monoclinic intermetallic Mn3Fe9NiPd2 [No. 8] (on the lattice of Mn3Fe9Co2Ni) was studied in GGA-PBEsol (remark: doubtful), where its net moment equals 0.13 μB per atom.

orthorhombic intermetallic PtCu3Al [No. 44] (+1.12% shear strain between [001] and [100]) was studied in r2SCAN+D3(BJ)-ATM, where its density of states within about 0.2 eV of the Fermi level equals 0.296 states/eV per atom.

monoclinic sodium manganese bismuth oxide Na3Mn2BiO6 [No. 12] (at 10 GPa) was studied in PBEsol+U, where its net moment equals 0.00 μB per atom.

A-type gadolinium(III) oxide (-0.8% biaxial strain in the (11-20) plane) was studied in GGA-PBEsol, where its strain normal to the (11-20) plane equals 0.790 %.